r²SCAN run on Ba2LaPd4Sn3 (P-4m2) finished: imaginary dielectric function ε2 (interband only) at 0.5 eV = 56, imaginary dielectric function ε2 (interband only) at 0.75 eV = 33, imaginary dielectric function ε2 (interband only) at 1 eV = 26, imaginary dielectric function ε2 (interband only) at 1.25 eV = 24, imaginary dielectric function ε2 (interband only) at 1.5 eV = 19, imaginary dielectric function ε2 (interband only) at 2 eV = 11
r²SCAN run on SrCaPtAg (F-43m) finished: imaginary dielectric function ε2 (interband only) at 3 eV = 7.7, imaginary dielectric function ε2 (interband only) at 5 eV = 4.2
r²SCAN run on SrPdCuAs₂ (No. 129) finished: imaginary dielectric function ε2 (interband only) at 3 eV = 6.6, imaginary dielectric function ε2 (interband only) at 5 eV = 6.7
r²SCAN run on LaMg₂Au₂Ge₂ (No. 166) finished: imaginary dielectric function ε2 (interband only) at 3 eV = 18, imaginary dielectric function ε2 (interband only) at 5 eV = 7.2
r²SCAN run on LaPdSn₃ (No. 107) finished: imaginary dielectric function ε2 (interband only) at 0.5 eV = 57, imaginary dielectric function ε2 (interband only) at 0.75 eV = 40, imaginary dielectric function ε2 (interband only) at 1 eV = 35, imaginary dielectric function ε2 (interband only) at 1.25 eV = 38, imaginary dielectric function ε2 (interband only) at 1.5 eV = 34, imaginary dielectric function ε2 (interband only) at 2 eV = 25
r²SCAN run on Pd₇InP₂Te₂ (No. 139) finished: imaginary dielectric function ε2 (interband only) at 0.5 eV = 30, imaginary dielectric function ε2 (interband only) at 0.75 eV = 36, imaginary dielectric function ε2 (interband only) at 1 eV = 46, imaginary dielectric function ε2 (interband only) at 1.25 eV = 43, imaginary dielectric function ε2 (interband only) at 1.5 eV = 43, imaginary dielectric function ε2 (interband only) at 2 eV = 23
r²SCAN run on CaAg₈Zn₂ (No. 12) finished: imaginary dielectric function ε2 (interband only) at 0.5 eV = 99, imaginary dielectric function ε2 (interband only) at 0.75 eV = 69, imaginary dielectric function ε2 (interband only) at 1 eV = 42, imaginary dielectric function ε2 (interband only) at 1.25 eV = 28, imaginary dielectric function ε2 (interband only) at 1.5 eV = 22, imaginary dielectric function ε2 (interband only) at 2 eV = 14
r²SCAN run on TaNb₅ (No. 65) finished: imaginary dielectric function ε2 (interband only) at 3 eV = 19, imaginary dielectric function ε2 (interband only) at 5 eV = 24
r²SCAN run on CaAgAuSi₂ (No. 119) finished: imaginary dielectric function ε2 (interband only) at 3 eV = 14, imaginary dielectric function ε2 (interband only) at 5 eV = 7.2
r²SCAN run on Ca₃Pt₂Sb₃ (No. 63) finished: imaginary dielectric function ε2 (interband only) at 3 eV = 11, imaginary dielectric function ε2 (interband only) at 5 eV = 7.4
r²SCAN run on Y₅Ge₄ (No. 64) finished: imaginary dielectric function ε2 (interband only) at 0.5 eV = 22, imaginary dielectric function ε2 (interband only) at 0.75 eV = 23, imaginary dielectric function ε2 (interband only) at 1 eV = 26, imaginary dielectric function ε2 (interband only) at 1.25 eV = 22, imaginary dielectric function ε2 (interband only) at 1.5 eV = 18, imaginary dielectric function ε2 (interband only) at 2 eV = 14
r²SCAN run on YCo₂SiB (No. 107) finished: imaginary dielectric function ε2 (interband only) at 0.5 eV = 31, imaginary dielectric function ε2 (interband only) at 0.75 eV = 22, imaginary dielectric function ε2 (interband only) at 1 eV = 22, imaginary dielectric function ε2 (interband only) at 1.25 eV = 22, imaginary dielectric function ε2 (interband only) at 1.5 eV = 18, imaginary dielectric function ε2 (interband only) at 2 eV = 17